DFT results

NaBrF₂ [#166] | rMS-RPBEl | optical absorption threshold at 10 per micron 5.267 eV | reflectance R at λ = 589 nm 5.515 % | n at 589 nm 1.614 | optical constant k at λ = 589 nm 0.000 | n at 193 nm 0.859 | optical constant k at λ = 193 nm 2.156